Calculated properties

HSE run on NbTaSi2C4 (P3m1), -1.6% strain applied along the [11-20] axis finished: density of states within about 0.2 eV of the Fermi energy = 0.274 states/eV per atom, energy difference ΔE with respect to the unstrained lattice = 3.379 meV per atom, uniaxial stress σ (positive in tension) = -5.689 GPa
GGA-PBEsol run on K2CdGeTe4 (I-4) finished: calculated direct band gap = 1.201 eV
HSE run on LaSc2Cu (P4mm) (remark: without LO-TO splitting) finished: highest optical phonon frequency at Γ = 197 cm^-1
r²SCAN run on LiBC4P4 (P-43m) (remark: without LO-TO splitting) finished: highest optical phonon frequency at Γ = 1502 cm^-1